Calculated properties

tetragonal CrPt12Ga3 (P4/mmm) by r2SCAN meta-GGA -> mean Bader charge (Cr) 1.21 e, mean Bader charge (Pt) -0.35 e, mean Bader charge (Ga) 0.99 e
Sr2Pd3In (P63/mmc) by r2SCAN meta-GGA -> mean Bader charge (Sr) 1.29 e, mean Bader charge (Pd) -0.87 e, mean Bader charge (In) 0.05 e
tetragonal CaLaRu2Si2 (P4mm) by r2SCAN meta-GGA -> mean Bader charge (Ca) 1.33 e, mean Bader charge (La) 1.32 e, mean Bader charge (Ru) -1.03 e, mean Bader charge (Si) -0.30 e
rhombohedral Zr3Co8Ni (R3m) by r2SCAN meta-GGA -> mean Bader charge (Zr) 1.49 e, mean Bader charge (Co) -0.52 e, mean Bader charge (Ni) -0.35 e
VCrGaC (P-3m1) by r2SCAN meta-GGA -> mean Bader charge (V) 1.21 e, mean Bader charge (Cr) 1.00 e, mean Bader charge (Ga) -0.54 e, mean Bader charge (C) -1.67 e
monoclinic MnFe3Ga2 (C2/c) by r2SCAN meta-GGA -> mean Bader charge (Mn) 0.31 e, mean Bader charge (Fe) -0.05 e, mean Bader charge (Ga) -0.08 e
trigonal Ba3MgSi2O8 (P-3) by r2SCAN meta-GGA -> mean Bader charge (Ba) 1.60 e, mean Bader charge (Mg) 1.78 e, mean Bader charge (Si) 3.29 e, mean Bader charge (O) -1.64 e
monoclinic La4Ru2Sn (Cc) by r2SCAN meta-GGA -> mean Bader charge (La) 1.11 e, mean Bader charge (Ru) -1.60 e, mean Bader charge (Sn) -1.25 e